Simulation summary

[transition-state theory on rev-vdW-DF2//r2SCAN+rVV10] bare Cu(111), reaction [C5H7O2]* + AlMe2(OiPr) → Me* + [C5H7O2]AlMe(OiPr)* (AlMe2(OiPr) = isopropoxodimethylaluminium) at a full inhibitor layer of acetylacetone (enol) (bound by Hacac → C5H7O2* + ½ H2; 2.7 per nm²), 1.48 nm² cell, gas at 10 Pa (remark: not checked against measurements; from a constrained structure, not a true saddle; with estimated vibrations): Arrhenius activation energy of the reaction from the adsorbed state (250 °C) = 0.10 eV, log10 of the rate constant of the reaction from the adsorbed state in s⁻¹ (250 °C) = 12.1, log10 of the reaction probability per collision (250 °C) = 0.0
[transition-state theory on HSE06-D3(BJ)//r2SCAN+rVV10] amorphous SiO2 surface bearing 4.1 OH groups per nm², reaction [C4H9O3P]H* + Hf(MeCp)2Me(OMe) → [C4H9O3P]Hf(MeCp)2(OMe)* + CH4 (Hf(MeCp)2Me(OMe) = methoxo(methyl)bis(methylcyclopentadienyl)hafnium) at a full inhibitor layer of butylphosphonic acid (bound by BuPO3H2 + OH* → PC4H10O3* + H2O; 3.4 per nm²), 10 Pa gas pressure, 1.45 nm² cell (remark: not checked against measurements; from a constrained structure, not a true saddle; one patch of a glass that a learned potential made; the slab has a lower form; the top may be a constrained point on the way into the layer; with estimated vibrations): Arrhenius activation energy of the reaction from the adsorbed state (250 °C) = 1.53 eV, log10 of the rate constant of the reaction from the adsorbed state in s⁻¹ (250 °C) = -3.6, log10 of the reaction probability per collision (250 °C) = -14.4
[transition-state theory on HSE06-D3(BJ)//r2SCAN+rVV10] amorphous InGaZnO4 surface bearing 6.9 OH groups per nm², reaction [C6H6N]* + HfCl4 → Cl* + [C6H6N]HfCl3 at a full inhibitor layer of aniline (bound by aniline + OH* → C6H6N* + H2O; 4.3 per nm²), less one molecule per cell,, 10 Pa gas pressure, 1.16 nm² cell (remark: not checked against measurements; from a constrained structure, not a true saddle; one patch of a glass that a learned potential made; the slab has a lower form; with estimated vibrations): Arrhenius activation energy of the reaction from the adsorbed state (250 °C) = 0.93 eV, log10 of the rate constant of the reaction from the adsorbed state in s⁻¹ (250 °C) = 4.1, log10 of the reverse rate constant in s⁻¹ (250 °C) = 10.8, log10 of the reaction probability per collision (250 °C) = -3.3
[transition-state theory on r2SCAN+rVV10] Mo (110), bare, reaction Mo(CO)6 → Mo(CO)5* + CO* at a full inhibitor layer of (dimethylamino)trimethylsilane (bound by SiMe3(NMe2) → SiC5H14N* + ½ H2; 2.0 per nm²), 10 Pa gas pressure, 1.54 nm² cell (remark: not checked against measurements; from a constrained structure, not a true saddle; its electronic state is in doubt; the inhibitors move aside, over an unknown barrier; the rate leaves out the wait in a deeper state, so may be far too fast; the top may be a constrained point on the way into the layer; with estimated vibrations): Arrhenius activation energy of the reaction from the adsorbed state (250 °C) = 0.51 eV, log10 of the prefactor of the reaction from the adsorbed state in s⁻¹ (250 °C) = 10.8, log10 of the rate constant of the reaction from the adsorbed state in s⁻¹ (250 °C) = 5.9
[transition-state theory on r2SCAN+rVV10] amorphous Si3N4 with 4.3×10¹⁴ cm⁻² NH2 and 4.3×10¹⁴ cm⁻² NH, reaction N-H* + Hf(NMe2)4 → N-Hf(NMe2)3* + HNMe2 (Hf(NMe2)4 = tetrakis(dimethylamido)hafnium) at a full inhibitor layer of trichloro(propyl)silane (bound by Si(nPr)Cl3 + H* → SiC3H7Cl2* + HCl; 2.6 per nm²), less one molecule per cell,, 10 Pa gas pressure, 1.16 nm² cell (remark: not checked against measurements; its edge-sharing tetrahedra may be unusually reactive; one patch of a glass that a learned potential made; the slab has a lower form; with estimated vibrations): Arrhenius activation energy of the reaction from the adsorbed state (250 °C) = 1.15 eV, log10 of the prefactor of the reaction from the adsorbed state in s⁻¹ (250 °C) = 8.5, log10 of the rate constant of the reaction from the adsorbed state in s⁻¹ (250 °C) = -2.6, log10 of the reverse rate constant in s⁻¹ (250 °C) = 9.2, log10 of the reaction probability per collision (250 °C) = -16.7
[transition-state theory on ωB97M-V//r2SCAN+rVV10] amorphous Al2O3 surface bearing 7.2 OH groups per nm², reaction O-H* + Mo(NtBu)2(NMe2)2 → O-Mo(NtBu)2(NMe2)* + HNMe2 (Mo(NtBu)2(NMe2)2 = bis(tert-butylimido)bis(dimethylamido)molybdenum) at a full inhibitor layer of bis(dimethylamino)dimethylsilane (bound by SiMe2(NMe2)2 + H* → SiC4H12N* + C2H7N; 1.8 per nm²), 10 Pa gas pressure, 1.11 nm² cell (remark: not checked against measurements; an unconfirmed saddle; crowded by its periodic images; one patch of a glass that a learned potential made; the slab has a lower form; with estimated vibrations): Arrhenius activation energy of the reaction from the adsorbed state (250 °C) = 1.07 eV, log10 of the rate constant of the reaction from the adsorbed state in s⁻¹ (250 °C) = -0.8
[transition-state theory on rev-vdW-DF2//r2SCAN+rVV10] Ru (0001), bare, reaction Ru(tmm)(CO)3 → Ru(tmm)(CO)2* + CO* (Ru(tmm)(CO)3 = tricarbonyl(trimethylenemethane)ruthenium) at a full inhibitor layer of acetylacetone (enol) (bound by Hacac → C5H7O2* + ½ H2; 2.5 per nm²), 10 Pa gas pressure, 1.57 nm² cell (remark: not checked against measurements; from a constrained structure, not a true saddle; the inhibitors move aside, over an unknown barrier; the top may be a constrained point on the way into the layer; with estimated vibrations): Arrhenius activation energy of the reaction from the adsorbed state (250 °C) = 0.93 eV, log10 of the rate constant of the reaction from the adsorbed state in s⁻¹ (250 °C) = 3.9, log10 of the reverse rate constant in s⁻¹ (250 °C) = -12.2, log10 of the reaction probability per collision (250 °C) = -10.2
[transition-state theory on ωB97M-V//r2SCAN+rVV10] hydroxylated monoclinic ZrO2(-111), with 4.5 bridging OH per nm², carrying the product of O-H* + RuCp2 → O-Ru(C5H5)* + CpH, reaction Ru(C5H5)* + H2 → RuH(C5H5)* + H* (with that H on an atom that held the fragment), 10 Pa gas pressure, 1.33 nm² cell (remark: not checked against measurements; a lower path may exist; the precursor's own reaction is doubtful): Arrhenius activation energy of the reaction from the adsorbed state (250 °C) = 0.98 eV, log10 of the rate constant of the reaction from the adsorbed state in s⁻¹ (250 °C) = 1.8, log10 of the reverse rate constant in s⁻¹ (250 °C) = -0.8, log10 of the forward rate per site in s⁻¹, ignoring the reverse reaction (250 °C) = -6.5